{"formula": "Cd2ZnSeTe2", "sg": "Imm2", "case": "[010], [001] shear strain component = +6.75%", "xc": "LDA", "orientationally averaged effective hole mass (harmonic average) [mₑ]": 0.240, "energy difference ΔE with respect to the unstrained lattice [meV per atom]": 9.804, "τ [GPa]": 1.615}
{"formula": "Al6PAs5", "sg": "Pm", "xc": "PBE", "orientationally averaged effective hole mass (harmonic average) [mₑ]": 0.259}
{"formula": "NaLaScNbO6", "sg": "C2/m", "xc": "r2SCAN", "remark": "doubtful", "orientationally averaged effective hole mass (harmonic average) [mₑ]": 2.766}
{"formula": "CdZn2In2O6", "sg": "R3m", "case": "-0.8% biaxial strain in the (11-20) plane", "xc": "PBEsol", "remark": "doubtful", "orientationally averaged effective hole mass (harmonic average) [mₑ]": 1.016}
{"formula": "GeSi3", "sg": "P3m1", "case": "+3% biaxial strain parallel to (0001), zero out-of-plane strain", "xc": "r2SCAN", "orientationally averaged effective hole mass (harmonic average) [mₑ]": 0.188, "energy difference ΔE with respect to the unstrained lattice [meV per atom]": 25.71, "mean in-plane stress σ∥ (positive = tensile) [GPa]": 6.280}
{"formula": "CdHgZn2S4", "sg": "P3m1", "case": "+2% biaxial strain in the (0001) plane", "xc": "PBEsol+D3(BJ)", "orientationally averaged effective hole mass (harmonic average) [mₑ]": 0.438, "energy difference ΔE with respect to the unstrained lattice [meV per atom]": 5.707, "mean in-plane stress σ∥ (positive = tensile) [GPa]": 2.046}
{"formula": "HfZrSi2O8", "sg": "P2", "xc": "PBE", "remark": "doubtful", "orientationally averaged effective hole mass (harmonic average) [mₑ]": 2.033}
{"formula": "InGa2PAs2", "sg": "Imm2", "case": "-1% biaxial strain in the (001) plane", "xc": "LDA", "orientationally averaged effective hole mass (harmonic average) [mₑ]": 0.068, "energy difference ΔE with respect to the unstrained lattice [meV per atom]": 1.620, "mean in-plane stress σ∥ (positive = tensile) [GPa]": -1.131}
{"formula": "HfSSe", "sg": "R3m", "case": "+2% uniaxial strain along [1-100], other dimensions held", "xc": "PBE+D3(BJ)", "orientationally averaged effective hole mass (harmonic average) [mₑ]": 0.357}
{"formula": "W2MoO9", "sg": "Cmmm", "case": "biaxially strained by +0.8% in the (001) plane", "xc": "PBEsol", "remark": "doubtful: the gap is so narrow that the bands may be inverted", "orientationally averaged effective hole mass (harmonic average) [mₑ]": 1.866}
{"formula": "hexagonal lithium zinc antimonide", "sg": "P6_3mc", "case": "6 GPa", "xc": "r2SCAN+rVV10", "orientationally averaged effective hole mass (harmonic average) [mₑ]": 0.181}
{"formula": "WMoO6", "sg": "P4/mmm", "xc": "PBE", "remark": "doubtful: the gap is so narrow that the bands may be inverted", "orientationally averaged effective hole mass (harmonic average) [mₑ]": 1.881}
{"formula": "CdZnTi2O6", "sg": "R3", "case": "biaxially strained by -0.5% in the (0001) plane", "xc": "PBEsol", "remark": "doubtful", "orientationally averaged effective hole mass (harmonic average) [mₑ]": 1.647}
{"formula": "HfZrS2Se2", "sg": "P3m1", "case": "biaxially strained by +1.2% in the (0001) plane", "xc": "GLLB-SC", "orientationally averaged effective hole mass (harmonic average) [mₑ]": 0.616}
{"formula": "SnSi4C5", "sg": "P3m1", "xc": "r2SCAN", "orientationally averaged effective hole mass (harmonic average) [mₑ]": 0.585}
{"formula": "AlB3N3Sb", "sg": "Imm2", "xc": "MS2", "orientationally averaged effective hole mass (harmonic average) [mₑ]": 0.517}
{"formula": "TiSiO4 (titanium orthosilicate)", "sg": "P-42_1m", "xc": "LAK", "orientationally averaged effective hole mass (harmonic average) [mₑ]": 1.912}
{"formula": "In6P5As", "sg": "C222", "xc": "r2SCAN", "orientationally averaged effective hole mass (harmonic average) [mₑ]": 0.144}
{"formula": "SnSiO4", "sg": "Pc", "case": "under uniaxial strain of +3% in the [010] direction", "xc": "PBEsol", "orientationally averaged effective hole mass (harmonic average) [mₑ]": 4.947, "energy difference ΔE with respect to the unstrained lattice [meV per atom]": 0.804, "stress along the uniaxial loading direction (positive for tension) [GPa]": 0.738}
{"formula": "SiC (silicon carbide)", "sg": "P3m1", "xc": "RPBE", "orientationally averaged effective hole mass (harmonic average) [mₑ]": 0.571, "measured": "SiC (4H, P63mc): hole mass = 1 m_e (300 K)"}
{"formula": "BiIn3O6", "sg": "R3", "case": "biaxially strained by +1% in the (0001) plane", "xc": "LDA", "orientationally averaged effective hole mass (harmonic average) [mₑ]": 2.220, "energy difference ΔE with respect to the unstrained lattice [meV per atom]": 2.233, "mean in-plane stress σ∥ (positive = tensile) [GPa]": 2.738}
{"formula": "Pb2ZrSnO6", "sg": "Pmm2", "xc": "PBEsol", "orientationally averaged effective hole mass (harmonic average) [mₑ]": 0.630}
{"formula": "Al4PAs3", "sg": "Pmm2", "xc": "PBE", "remark": "doubtful", "orientationally averaged effective hole mass (harmonic average) [mₑ]": 0.266}
{"formula": "K2ZrO3 (potassium zirconate)", "sg": "Pnma", "case": "[001], [010] shear strain component = +6.75%", "xc": "GLLB-SC", "orientationally averaged effective hole mass (harmonic average) [mₑ]": 2.657}